Computed values

Calculations on CoFeMnGe (space group F4̄3m, #216) with r²SCAN yield a mean atomic volume of 11.4 Å³/atom.

With r2SCAN+U, we obtain for Fe₆Ca₄O₁₃ (space group I4̄3m, #217) a net magnetic moment μ of 0.00 Bohr magnetons per atom.

Calculations on CuRb₂SbBr₆ (space group Fm3̄m, #225) with HSEsol yield a net magnetic moment μ of 0.00 Bohr magnetons per atom.

With DD-r2SCANH with spin-orbit coupling, we obtain for ordered NaBr₀.₂₅Cl₀.₇₅ (space group Pm3̄m, #221) a smallest vertical gap relative to the band gap Eg, both from DD-r2SCANH of 0.00 eV.